crystal & system & method & remark & result \\
\hline
aqueous cleavage of the Ge-Cl bond of Ge(OH)3-Cl by H2O2 (keeping its O-O bond) & 3 added explicit waters, c(etchant) = 1 mol/L, along the associative path & ωB97M-V/C-PCM//B3LYP-D4 & this method missed its lab check & Gibbs energy of the reactant complex relative to the separated reactants (25 °C) 16.0 kJ/mol; Gibbs energy of the first transition state relative to the separated reactants (Ge-O forms and H transfer, 25 °C) 43.0 kJ/mol; Gibbs energy of the intermediate relative to the separated reactants (adduct, 25 °C) 30.3 kJ/mol; Gibbs energy of the second transition state relative to the separated reactants (Ge-Cl breaks, 25 °C) 46.6 kJ/mol; Gibbs energy of the product complex relative to the separated reactants (25 °C) 41.1 kJ/mol \\
Si–Si backbond rupture by F⁻ in an aqueous medium at a Si(100) site modeled as Si(OH)2-Si on an edge of a Si10 cage with H termination & 3 added explicit waters, c(etchant) = 1 mol/L, along the associative path & ωB97M-V/C-PCM//B3LYP-D4 & this method missed its lab check & Gibbs energy of the reactant complex relative to the separated reactants (25 °C) 9.9 kJ/mol; Gibbs energy of the first transition state relative to the separated reactants (Si-F forms, 25 °C) 32.6 kJ/mol; Gibbs energy of the first intermediate relative to the separated reactants (adduct, 25 °C) 17.0 kJ/mol; Gibbs energy of the second transition state relative to the separated reactants (Si-Si breaks, 25 °C) 15.6 kJ/mol; Gibbs energy of the second intermediate relative to the separated reactants (with the bond broken and a new group on the center, 25 °C) -3.7 kJ/mol; Gibbs energy of the third transition state relative to the separated reactants (H transfer, 25 °C) 14.0 kJ/mol \\
Si–Cl bond cleavage in SiCl3-Cl by F⁻ in aqueous solution & 3 added explicit waters, c(etchant) = 1 mol/L, along the associative path & r2SCAN-D4/SMD//B3LYP-D4 & this method missed its lab check & Gibbs energy of the reactant complex relative to the separated reactants (25 °C) 38.2 kJ/mol; Gibbs energy of the intermediate relative to the separated reactants (adduct, 25 °C) -32.0 kJ/mol; Gibbs energy of the second transition state relative to the separated reactants (Si-Cl breaks, 25 °C) -19.4 kJ/mol; Gibbs energy of the product complex relative to the separated reactants (25 °C) -75.4 kJ/mol \\
Si–N bond cleavage by F⁻ in the silicon nitride cluster model SiF3-NHSiH3 in aqueous solution & 3 added explicit waters, c(etchant) = 1 mol/L, along the associative path & ωB97M-V/C-PCM//B3LYP-D4 & this method missed its lab check & Gibbs energy of the reactant complex relative to the separated reactants (25 °C) 23.7 kJ/mol; Gibbs energy of the first intermediate relative to the separated reactants (adduct, 25 °C) -36.1 kJ/mol; Gibbs energy of the second transition state relative to the separated reactants (Si-O forms, 25 °C) -7.1 kJ/mol; Gibbs energy of the second intermediate relative to the separated reactants (adduct, 25 °C) -10.0 kJ/mol; Gibbs energy of the third transition state relative to the separated reactants (2 H transfers, 25 °C) 12.2 kJ/mol; Gibbs energy of the third intermediate relative to the separated reactants (adduct, 25 °C) -57.2 kJ/mol \\
aqueous cleavage of the Si-O bond of Si(CH3)3-OSiH3 (a cluster model of a low-k organosilicate) by H2O2 (keeping its O-O bond) & 3 added explicit waters, c(etchant) = 1 mol/L, along the associative path & r2SCAN-D4/SMD//B3LYP-D4 & this method missed its lab check & Gibbs energy of the reactant complex relative to the separated reactants (25 °C) 27.1 kJ/mol; Gibbs energy of the intermediate relative to the separated reactants (adduct, 25 °C) 122.9 kJ/mol; Gibbs energy of the product complex relative to the separated reactants (25 °C) 38.4 kJ/mol \\
cleavage of the Si–Si bond in the Si cluster model Si(SiH3)F2-SiH3 by aqueous HF2⁻ & 3 added explicit waters, c(etchant) = 1 mol/L, along the associative path & ωB97M-V/SMD//B3LYP-D4 & this method missed its lab check & Gibbs energy of the reactant complex relative to the separated reactants (25 °C) 14.7 kJ/mol; Gibbs energy of the first intermediate relative to the separated reactants (adduct, 25 °C) -2.7 kJ/mol; Gibbs energy of the second transition state relative to the separated reactants (Si-F forms and H transfer, 25 °C) 29.3 kJ/mol; Gibbs energy of the second intermediate relative to the separated reactants (adduct, 25 °C) 19.8 kJ/mol; Gibbs energy of the third transition state relative to the separated reactants (Si-Si breaks, 25 °C) 53.5 kJ/mol; Gibbs energy of the third intermediate relative to the separated reactants (with the bond broken and a new group on the center, 25 °C) 23.6 kJ/mol \\
aqueous cleavage of the Si-O bond of Si(CH=CH2)(OH)2-OSiH3 (a cluster model of a low-k film or a silane's monolayer) by HF with H3O⁺ & 3 extra explicit H2O, [preassociated etchant] = 1 M, associative mechanism & PBE0-D3(BJ)/SMD//B3LYP-D4 & this method missed its lab check & Gibbs energy of the reactant complex relative to the separated reactants (25 °C) 15.3 kJ/mol; Gibbs energy of the first transition state relative to the separated reactants (Si-F forms and H transfer, 25 °C) 66.7 kJ/mol; Gibbs energy of the first intermediate relative to the separated reactants (adduct, 25 °C) 48.6 kJ/mol; Gibbs energy of the second transition state relative to the separated reactants (H transfer, 25 °C) 49.4 kJ/mol; Gibbs energy of the second intermediate relative to the separated reactants (adduct, 25 °C) 44.6 kJ/mol; Gibbs energy of the product complex relative to the separated reactants (25 °C) 10.9 kJ/mol \\
cleavage of the Si–Si bond in the Si cluster model Si(SiH3)2(OH)-SiH3 by aqueous HF2⁻ & 6 added explicit waters, c(etchant) = 1 mol/L, along the associative path & r2SCAN-D4/SMD//B3LYP-D4 & this method missed its lab check & Gibbs energy of the reactant complex relative to the separated reactants (25 °C) 17.2 kJ/mol; Gibbs energy of the first transition state relative to the separated reactants (Si-F forms, 25 °C) 61.8 kJ/mol; Gibbs energy of the intermediate relative to the separated reactants (adduct, 25 °C) 48.8 kJ/mol; Gibbs energy of the second transition state relative to the separated reactants (Si-Si breaks and H transfer, 25 °C) 87.1 kJ/mol; Gibbs energy of the product complex relative to the separated reactants (25 °C) -69.9 kJ/mol \\